DFT results

| Formula | Space group | Theory | Calculated energy gap [eV] |
|---|---|---|---|
| Rb2CuAs | Cmcm | r2SCAN+rVV10 | 1.37 |
| Ag2AuSnS4 | I-42m | DFT-r2SCAN | 0.00 |